intermetallic CaNi3ZnAl (P2/m), uniaxially strained by -0.5% along [100]
functional: HSE06
theoretical VBM–CBM gap: 0.00 eV